Computed values

AlTi2O (P63/mmc, no. 194) / HSE06 / density of states within about 0.4 eV of the Fermi level: 0.441 states/eV per atom
Mo3NbSe6Te2 (P3m1, no. 156), phosphorus replacing tellurium (P_{Te}) (site 1 of 2), 1/8 substitution / rVV10 / density of states within about 0.4 eV of the Fermi level: 0.410 states/eV per atom